Simulation summary

amorphous InGaZnO4 of low density (4.75 g/cm³), Zn atom (neighbours O at 1.84, 1.90 and 1.95 Å; nearest metal In at 2.89 Å; 2.28 Å from the defect) at an O vacancy (charge +2; the missing O was bonded to 1 In, 1 Ga and 1 Zn; nearest metals Zn at 2.3 Å, In at 3.3 Å, Ga at 3.3 Å and In at 3.6 Å) / r2SCAN (remark: not checked against measurements; a learned potential made the glass; without the cell's charged background, about 0.2 eV higher per unit of positive charge; with the core hole its sign may differ) / initial-state Zn 1s binding-energy shift (relative to its element's mean in the defect-free film): 0.76 eV / initial-state Zn 1s binding-energy shift (relative to the same atom without the defect): 0.92 eV